At the r²SCAN+SOC level, Zn substituting for Au in Mg2RhAu (P4/mmm) (1 in 8) shows a density of electronic states g(E) within roughly 0.4 eV on either side of the Fermi level of 0.291 states/eV per atom. According to DFT-LDA, As_Ge in FeB-type ZrGe (1-in-16 replacement) has a density of electronic states g(E) within roughly 0.4 eV on either side of the Fermi level of 0.344 states/eV per atom. According to r²SCAN+SOC, Si_Ag (site 1 of 2) in 4H hexagonal Ag (1-in-36 replacement) has a density of electronic states g(E) within roughly 0.4 eV on either side of the Fermi level of 0.263 states/eV per atom. At the DFT (PBEsol) level, Pd_i (q = 0) in Ba6PdAu2Ag (R3) (calculated in a cell of 30 atoms) shows a density of electronic states g(E) within roughly 0.4 eV on either side of the Fermi level of 0.657 states/eV per atom. At the HSE12s level, Ga_Si (site 7 of 7) in Sn8Si7C (P1) (1-in-14 replacement) shows a density of electronic states g(E) within roughly 0.4 eV on either side of the Fermi level of 0.103 states/eV per atom. According to vdW-DF3-opt2, Li_Sb in famatinite Cu3SbS4 (1-in-4 replacement) has a density of electronic states g(E) within roughly 0.4 eV on either side of the Fermi level of 0.502 states/eV per atom. At the DFT (PBEsol) level, a neutral Zr-on-Mg antisite in Mg4Zr5 (I4/mmm) (27-atom cell) shows a density of electronic states g(E) within roughly 0.4 eV on either side of the Fermi level of 1.011 states/eV per atom. At the DFT (PBEsol) level, Ga substituting for Au in Rh2AuIn (P4/mmm) (25% Ga) shows a density of electronic states g(E) within roughly 0.4 eV on either side of the Fermi level of 0.750 states/eV per atom. According to DFT-LDA, Mn3FeB3C (Pm) has a density of electronic states g(E) within roughly 0.4 eV on either side of the Fermi level of 0.767 states/eV per atom, a DOS spin polarization near EF of -12.01 % and a highest spin magnetic moment among all atomic sites of 1.802 μB. According to HSE06 hybrid DFT, V_Cr (q = 0) in ZrCrB (P4/nmm) (calculated in a cell of 24 atoms) has a density of electronic states g(E) within roughly 0.4 eV on either side of the Fermi level of 0.575 states/eV per atom. According to r²SCAN+D3(BJ)-ATM, H_i (q = 0) in ordered W0.75Mo0.25 (P4/mmm) (calculated in a cell of 32 atoms) has a density of electronic states g(E) within roughly 0.4 eV on either side of the Fermi level of 0.474 states/eV per atom. At the DFT (PBEsol) level, V_Y (q = 0) in Y2Ir3Ga (P6_3/mmc) (calculated in a cell of 36 atoms) shows a density of electronic states g(E) within roughly 0.4 eV on either side of the Fermi level of 0.737 states/eV per atom. According to DFT (PBEsol), Hf4P3O (Cmmm) has a density of electronic states g(E) within roughly 0.4 eV on either side of the Fermi level of 0.485 states/eV per atom. According to HSE06 hybrid DFT, IrAl5 (I4/mcm) has a density of electronic states g(E) within roughly 0.4 eV on either side of the Fermi level of 0.227 states/eV per atom. According to HSE06 hybrid DFT, Ni_Mg (q = 0) (6-fold site) in Mg3Ni4P4 (C2/m) (calculated in a cell of 33 atoms) has a density of electronic states g(E) within roughly 0.4 eV on either side of the Fermi level of 0.285 states/eV per atom. At the HSE06 hybrid DFT level, a neutral Co vacancy (4-fold site) in Co5NiSe8 (I-4m2) (28-atom cell) (remark: doubtful: the cells may be in different spin or electronic states, so their differences needn't come from the stated change) shows a density of electronic states g(E) within roughly 0.4 eV on either side of the Fermi level of 0.399 states/eV per atom. At the DFT (PBEsol) level, C_i (q = 0) in CrFeIr2 (Pmm2) (calculated in a cell of 32 atoms) (remark: doubtful: the cells may be in different spin or electronic states, so their differences needn't come from the stated change) shows a density of electronic states g(E) within roughly 0.4 eV on either side of the Fermi level of 0.911 states/eV per atom. At the vdW-DF3-opt2 level, C_N (q = 0) (site 2 of 3) in TaMo3CN3 (P3m1) (calculated in a cell of 32 atoms) shows a density of electronic states g(E) within roughly 0.4 eV on either side of the Fermi level of 0.316 states/eV per atom. At the r2SCAN meta-GGA level, V_C (q = 0) in MgY3C (Pm-3m) (calculated in a cell of 40 atoms) shows a density of electronic states g(E) within roughly 0.4 eV on either side of the Fermi level of 0.934 states/eV per atom. According to r²SCAN+rVV10, Hf3ZrSeTe7 (Cm) has a density of electronic states g(E) within roughly 0.4 eV on either side of the Fermi level of 0.207 states/eV per atom. In experiments on Ca3CoRhO6 (R-3c), the ordered moment is 3.7 μB (for Co, along c, ordered trigonal prismatic Co site, neutron diffraction). According to SCAN+rVV10, Ca3CoRhO6 (R-3c) has a density of electronic states g(E) within roughly 0.4 eV on either side of the Fermi level of 0.419 states/eV per atom, a DOS spin polarization near EF of -74.00 % and a highest spin magnetic moment among all atomic sites of 2.859 μB. At the rev-vdW-DF2 level, Cd_Au in CaPd2Au4 (I4/mmm) (1-in-16 replacement) shows a density of electronic states g(E) within roughly 0.4 eV on either side of the Fermi level of 0.355 states/eV per atom. At the r2SCAN meta-GGA level, Ba4Pd2Au (R-3m) shows a density of electronic states g(E) within roughly 0.4 eV on either side of the Fermi level of 0.577 states/eV per atom. According to MGGAC, Li_i (q = 0) in Y4ScP5 (I4/m) (calculated in a cell of 30 atoms) has a density of electronic states g(E) within roughly 0.4 eV on either side of the Fermi level of 0.110 states/eV per atom. At the r2SCAN meta-GGA level, Ni_Cr in CrIr7 (Fm-3m) (1-in-4 replacement) (remark: doubtful) shows a density of electronic states g(E) within roughly 0.4 eV on either side of the Fermi level of 0.821 states/eV per atom, a DOS spin polarization near EF of 14.86 %, a total magnetic moment per cell of 4.561 μB and a highest spin magnetic moment among all atomic sites of 2.687 μB. According to r2SCAN meta-GGA, V_Ti (q = 0) in Ti4P3 (I-43d) (calculated in a cell of 28 atoms) has a density of electronic states g(E) within roughly 0.4 eV on either side of the Fermi level of 0.603 states/eV per atom. At the DFT (PBEsol) level, Sc2HfZr3Zn6 (I4mm) shows a density of electronic states g(E) within roughly 0.4 eV on either side of the Fermi level of 0.733 states/eV per atom and a ΔH_mix relative to ScZr2Zn3 (P4/mmm) and ScHf2Zn3 (P4/mmm) of -0.285 meV atom⁻¹. According to r2SCAN meta-GGA, MnRu4Ge3 (I4/mmm) has a density of electronic states g(E) within roughly 0.4 eV on either side of the Fermi level of 0.438 states/eV per atom and a highest spin magnetic moment among all atomic sites of 3.482 μB. According to N12, Cd_Au in TiAu2 (I4/mmm) (1-in-18 replacement) has a density of electronic states g(E) within roughly 0.4 eV on either side of the Fermi level of 0.909 states/eV per atom, a DOS spin polarization near EF of 12.40 %, a total magnetic moment per cell of 2.728 μB and a highest spin magnetic moment among all atomic sites of 0.281 μB. At the HSE06 hybrid DFT level, Cd substituting for Mg in Mg2AuAg (Fm-3m) (1 in 16) shows a density of electronic states g(E) within roughly 0.4 eV on either side of the Fermi level of 0.236 states/eV per atom. According to DFT-LDA, Ga12Al6O2N13As3 (P31m) (middle impurity pair) has a density of electronic states g(E) within roughly 0.4 eV on either side of the Fermi level of 0.116 states/eV per atom. At the r²SCAN-L level, WGe2 (Pnma) shows a density of electronic states g(E) within roughly 0.4 eV on either side of the Fermi level of 0.135 states/eV per atom.